| Formula | Symmetry | Case | Theory | Highest phase-matchable effective SHG coefficient at 1064 nm [pm/V] | Squared phase-matched non-linear coefficient over refractive index cubed at 1064 nm [pm²/V²] | Powder SHG coefficient at 1064 nm [pm/V] | max. d_SHG (all polarizations parallel, λ = 1064 nm) [pm/V] |
|---|---|---|---|---|---|---|---|
| Si2B3O6N | R32 | wavelength: 1064 | at 1064 nm, r2SCAN carried to HSE06's gap by Miller's rule | 2.01 | 0.89 | 1.52 | 2.20 |
| La4Be5B11O27F | P1 | wavelength: 1064 | at 1064 nm, r2SCAN carried to HSE06's gap by Miller's rule | 0.53 | 0.05 | 0.82 | 1.26 |
| ordered Cs0.5Li0.5BeI1.5Br0.5Cl | P1 | wavelength: 1064 | at 1064 nm, r2SCAN carried to HSE06's gap by Miller's rule | 1.28 | 0.29 | 1.75 | 3.69 |